Calculated properties

formula  symmetry  functional  remark  angle between the a and c axes of the conventional cell [°]
LiBiO2  C2/c  DFT-PBEsol  doubtful  130.0
LuH2Se2Cl  P21/m  DFT-HSE06  doubtful: two programs disagree under PBEsol  104.1
ScGaSb2S6  Pm  DFT-PBEsol  doubtful  106.2